Crystal	Symmetry	Case	Functional	Remark	Result
Zr3RuW2Si3	-	(010) film, about 12 Å thick ({10-10} on the underlying hexagonal axes)	GGA-PBE	-	density of states within about 0.2 eV of the Fermi level 0.770 states/eV per atom
AuGa	-	(001) surface slab, approximately 13 Å thick, with Al on the outermost Ga sites	GGA-PBEsol	-	density of states within about 0.2 eV of the Fermi level 0.343 states/eV per atom
ReW4(0001) slab	No. 166	4.5 Å slab	LDA	-	density of states within about 0.2 eV of the Fermi level 1.137 states/eV per atom
AuPt	No. 166	-	GGA-PBEsol	-	density of states within about 0.2 eV of the Fermi level 0.607 states/eV per atom; mean Fermi velocity 6.270 10⁵ m/s
GeNiPdSi	-	(100) surface slab, approximately 8 Å thick, indexed in the unit cell of the ordered structure	r²SCAN	-	density of states within about 0.2 eV of the Fermi level 0.420 states/eV per atom
AlAsTi2(100) slab	No. 44	6.9 Å slab	GGA-PBE	-	density of states within about 0.2 eV of the Fermi level 0.981 states/eV per atom
HfTaC2	P4/mmm	(110) surface, 9.0 Å film	GGA-PBE	-	density of states within about 0.2 eV of the Fermi level 0.209 states/eV per atom
Al2Cu(10-10) slab	No. 164	12.5 Å slab	GGA-PBE	-	density of states within about 0.2 eV of the Fermi level 0.353 states/eV per atom
CN2Nb4(100) slab	No. 119	10.9 Å slab	GGA-PBE	-	density of states within about 0.2 eV of the Fermi level 0.462 states/eV per atom
Al4CuPt(100) slab	No. 97	6.1 Å slab	GGA-PBEsol	doubtful	density of states within about 0.2 eV of the Fermi level 0.520 states/eV per atom
MoSi4W(100) slab	No. 12	3.9 Å slab	GGA-PBEsol	-	density of states within about 0.2 eV of the Fermi level 1.147 states/eV per atom
CuNi(110) slab	No. 221	10.0 Å slab	GGA-PBE	-	density of states within about 0.2 eV of the Fermi level 1.388 states/eV per atom; spin polarisation near the Fermi level -64.25 %; largest spin moment on one atom 0.393 μB
C3Ta2V	No. 71	-	GGA-PBE	-	density of states within about 0.2 eV of the Fermi level 0.429 states/eV per atom
purple plague (AuAl2)	Fm-3m	(111) surface, 3.5 Å film	r²SCAN	-	density of states within about 0.2 eV of the Fermi level 0.369 states/eV per atom
zinc-blende gallium bismide(110) slab	-	6.7 Å slab	LDA	-	density of states within about 0.2 eV of the Fermi level 0.165 states/eV per atom
face-centered cubic palladium(001) slab	-	7.8 Å slab	PW91	-	density of states within about 0.2 eV of the Fermi level 2.095 states/eV per atom
BaBiPd2Sb(010) slab	No. 25	12.2 Å slab	GGA-PBEsol	-	density of states within about 0.2 eV of the Fermi level 0.556 states/eV per atom
GeHfNiSi(100) slab	No. 31	3.9 Å slab	GGA-PBEsol	doubtful	density of states within about 0.2 eV of the Fermi level 0.386 states/eV per atom
Al4Sr(100) slab	No. 139	6.6 Å slab	GGA-PBEsol	-	density of states within about 0.2 eV of the Fermi level 0.572 states/eV per atom
TaVP2	Imm2	(010) surface, 8.2 Å film	r²SCAN	-	density of states within about 0.2 eV of the Fermi level 0.627 states/eV per atom
CNTi2(11-20) slab	No. 166	4.5 Å slab	GGA-PBE	-	density of states within about 0.2 eV of the Fermi level 0.414 states/eV per atom
CoNiSi2(001) slab	No. 4	13.3 Å slab	GGA-PBEsol	-	density of states within about 0.2 eV of the Fermi level 0.479 states/eV per atom
C2NbTa(11-20) slab	No. 187	3.7 Å slab	GGA-PBEsol	-	density of states within about 0.2 eV of the Fermi level 0.308 states/eV per atom
rock-salt ZrN	Fm-3m	-	GGA-PBE	-	density of states within about 0.2 eV of the Fermi level 0.338 states/eV per atom; mean Fermi velocity 10.07 10⁵ m/s
FeNiB2	Pmn21	(100) surface, 9.2 Å film	LDA	doubtful	density of states within about 0.2 eV of the Fermi level 0.483 states/eV per atom
indium metal	-	(001) surface slab, approximately 13 Å thick, with Ag on the outermost In sites	GGA-PBEsol	doubtful	density of states within about 0.2 eV of the Fermi level 0.348 states/eV per atom
PdSi2Ti(100) slab	No. 31	3.9 Å slab	GGA-PBE	-	density of states within about 0.2 eV of the Fermi level 0.820 states/eV per atom
Cu3Ni2(001) slab	No. 12	10.6 Å slab	GGA-PBEsol	-	density of states within about 0.2 eV of the Fermi level 0.920 states/eV per atom; spin polarisation near the Fermi level -37.98 %; largest spin moment on one atom 0.257 μB
FeSi	P63/mmc	-	GGA-PBEsol	-	density of states within about 0.2 eV of the Fermi level 0.760 states/eV per atom; mean Fermi velocity 3.655 10⁵ m/s; spin polarisation near the Fermi level -5.37 %; largest spin moment on one atom 0.836 μB
Co4Fe(001) slab	No. 71	12.6 Å slab	GGA-PBE	-	density of states within about 0.2 eV of the Fermi level 1.048 states/eV per atom; spin polarisation near the Fermi level -71.46 %; largest spin moment on one atom 2.627 μB
GeSiSn	No. 156	-	GGA-PBEsol	-	density of states within about 0.2 eV of the Fermi level 0.054 states/eV per atom
Tl2PbSnTe4	C2/m	(100) surface, 7.4 Å film	LDA	-	density of states within about 0.2 eV of the Fermi level 0.742 states/eV per atom